Simulation summary

* BaAg2GeS4 (I-42m, no. 121): DFT (r2SCAN) magnetic moment 0.00 μB per atom